## amorphous InGaZnO4, O atom (bonded to 1 In, 1 Ga and 2 Zn at 1.87 to 2.18 Å), defect-free, quenched sample 5
HSE06 on r2SCAN geometries results
remark: such values missed their lab check; a learned potential made the glass
¹⁷O NMR quadrupolar coupling parameter C_Q: -1.82 MHz